Calculated properties

At the r²SCAN level, intermetallic SmErPt (#62) shows an average vacancy-set energy of 1.70 eV. According to r²SCAN, intermetallic Y$_2$FeCo$_2$ (#71) has an average vacancy-set energy of 1.65 eV. At the r²SCAN level, tantalum germanide (TaGe) (#198) shows an average vacancy-set energy of 2.71 eV. According to r²SCAN, Nb5W2 (R-3m) has an average vacancy-set energy of 2.70 eV. According to r²SCAN, intermetallic CrAl$_4$ (#8) has an average vacancy-set energy of 0.92 eV. According to PBEsol, Zr6Cr7 (R-3m) has an average vacancy-set energy of 2.86 eV. According to r²SCAN, intermetallic Hf$_2$NbMn$_3$ (#38) has an average vacancy-set energy of 2.46 eV. At the r²SCAN level, intermetallic FeCo$_5$Ga$_4$ (#123) shows an average vacancy-set energy of 0.61 eV. According to r²SCAN, calcium manganese iron germanide (CaMnFeGe$_2$) (#119) has an average vacancy-set energy of 1.65 eV. According to r²SCAN, intermetallic TiRh$_8$ (#139) has an average vacancy-set energy of 2.05 eV. At the r²SCAN level, intermetallic Fe$_3$Ni$_4$Ga (#139) shows an average vacancy-set energy of 1.21 eV. At the r²SCAN level, intermetallic Er$_6$InGa$_2$ (#71) shows an average vacancy-set energy of 1.76 eV. According to r²SCAN, full-Heusler ScCo$_2$Ge has an average vacancy-set energy of 0.68 eV. At the r²SCAN level, Ce3Co2Si4 (C2/m) shows an average vacancy-set energy of 1.78 eV. At the r²SCAN level, Ta4WSi3 (I4/mcm) shows an average vacancy-set energy of 2.18 eV. At the r²SCAN level, intermetallic Ba$_2$In (#62) shows an average vacancy-set energy of 0.78 eV. According to r²SCAN, intermetallic Fe$_6$Ga (#166) has an average vacancy-set energy of 1.39 eV. According to r²SCAN, intermetallic Sc$_4$Pd$_3$Cu (#123) has an average vacancy-set energy of 1.26 eV. According to r²SCAN, rock-salt YSb (Fm-3m) has an average vacancy-set energy of 2.95 eV. At the r²SCAN level, LaGaAl3 (I4mm) shows an average vacancy-set energy of 0.71 eV. At the r²SCAN level, intermetallic Mn$_3$FeAl$_4$ (#139) shows an average vacancy-set energy of 1.68 eV. According to r²SCAN, intermetallic CoAl$_2$ (#227) has an average vacancy-set energy of 1.22 eV. At the r²SCAN level, L12 Ni$_3$Sn (#221) shows an average vacancy-set energy of 1.40 eV. According to r²SCAN, calcium nickel germanide (CaNiGe$_3$) (#107) has an average vacancy-set energy of 1.18 eV. According to r²SCAN, intermetallic Y$_3$Sc (#194) has an average vacancy-set energy of 2.13 eV. At the r²SCAN level, intermetallic ScNiGa$_2$ (#63) shows an average vacancy-set energy of 1.84 eV. At the r²SCAN level, intermetallic MnNi$_6$Al (#123) shows an average vacancy-set energy of 1.83 eV. According to r²SCAN, FeIr2 (Immm) has an average vacancy-set energy of 1.82 eV. At the r²SCAN level, intermetallic Fe$_{13}$Co$_3$ (#123) shows an average vacancy-set energy of 1.83 eV. According to r²SCAN, intermetallic PtCuIn$_4$ (#123) has an average vacancy-set energy of 1.15 eV. According to r²SCAN, intermetallic SrMgCu$_4$ (#216) has an average vacancy-set energy of 0.63 eV. At the r²SCAN level, Sc3V2Si3 (P63/mcm) shows an average vacancy-set energy of 2.50 eV.